Simulation summary

Calculations on manganese replacing carbon in dimolybdenum carbide [Pbcn, #60] with optB86b-vdW on r²SCAN geometries (remark: not checked against measurements) yield a solution energy (against bulk Mn and diamond) of 4.24 eV.

With PBEsol on r²SCAN geometries, we obtain for tantalum substituting for molybdenum (Ta$_{\mathrm{Mo}}$) in molybdenum mononitride (MoN) [No. 62] (rich limits from the elemental reference phases or the onset of spontaneous vacancy formation, neglecting secondary compound phases) (remark: not checked against measurements; the perfect host can distort, which makes this less sure) a solution energy (Mo-rich, Ta from bulk Ta) of -1.07 eV and a solution energy (N-rich, Ta from bulk Ta) of -2.14 eV.

With HSE06 on r²SCAN geometries, we obtain for Ni_i in a-SiBCN:H (8% H) (net charge +2, Fermi energy at midgap, cell average over ground-state sites) (remark: not checked against measurements; the glass is a bond-switching model; the guest binds to a flaw of the glass in some cells; an electronic state is unsure; the glass settled further in some cells; this method may prefer other sites) a solution energy (against a free Ni atom) of -2.98 eV.

With PBE0-D3(BJ) on r²SCAN+rVV10 geometries, we obtain for one Ne atom in amorphous phase of ZrSiO$_4$ (site of lowest insertion energy in one supercell, nearest atom of the unperturbed glass 2.55 Å from its center, tightest contact Ne–O 2.64 Å) (remark: not checked against measurements; a learned potential made the glass) a solution energy (from the free gas, negative if bound) of 0.04 eV.

Calculations on P interstitial in a-Ru$_{50}$Ti$_{50}$ (starting positions at the largest voids, after relaxation, mean over sites) with PBEsol on r²SCAN geometries (remark: not checked against measurements; a learned potential made the glass; the glass settled further at some sites) yield a solution energy (against bulk P) of -2.22 eV and a solution energy at the easiest hop's saddle (against bulk P) of -1.27 eV.

Calculations on a copper interstitial defect (Cu$_{\mathrm{i}}$) in ruthenium monosilicide (RuSi) [No. 221] with RPBE on r²SCAN geometries (remark: not checked against measurements) yield a solution energy (against bulk Cu) of 5.97 eV.

With r2SCAN meta-GGA, we obtain for an extra Ni atom in amorphous SiO2 of ordinary density, built by bond switching (charge +2, Fermi level at mid-gap, mean over cells' lowest sites) (remark: not checked against measurements; the glass is a bond-switching model) a solution energy (against bulk Ni) of 4.11 eV and a solution energy (against a free Ni atom) of -0.48 eV.

With RPBE on r²SCAN geometries, we obtain for a palladium interstitial defect (Pd$_{\mathrm{i}}$) in Nb$_4$N$_3$ [No. 139] (remark: not checked against measurements) a solution energy (against bulk Pd) of 3.92 eV.

With r²SCAN on r²SCAN+rVV10 geometries, we obtain for one H2O molecule in amorphous phase of In$_2$O$_3$ (site of lowest insertion energy in one supercell, nearest atom of the unperturbed glass 2.3 Å from its center, tightest contact H–O 1.50 Å) (remark: not checked against measurements; a learned potential made the glass; for the intact gas, which may also react with the glass; the energy may include a settling of the glass) a solution energy (from the free gas, negative if bound) of -0.99 eV.

Calculations on tungsten substituting for nickel (W$_{\mathrm{Ni}}$) in nickel disilicide (NiSi$_2$) [No. 225] with optB86b-vdW on r²SCAN geometries (remark: not checked against measurements) yield a solution energy (against bulk W and bulk Ni) of 2.12 eV.

Calculations on one Ne atom in amorphous phase of InGaZnO$_4$ (site of lowest insertion energy in one supercell, nearest atom of the unperturbed glass 2.09 Å from its center, tightest contact Ne–O 2.42 Å) with rev-vdW-DF2 on r²SCAN+rVV10 geometries (remark: not checked against measurements; a learned potential made the glass) yield a solution energy (from the free gas, negative if bound) of 0.69 eV.

Calculations on borosilicate glass with four B for every 15 Si, containing one interstitial Ir atom (net charge -1, Fermi energy at midgap, cell average over ground-state sites) with r2SCAN meta-GGA (remark: not checked against measurements; the glass is a bond-switching model) yield a solution energy (against bulk Ir) of 5.91 eV and a solution energy (against a free Ir atom) of -1.20 eV.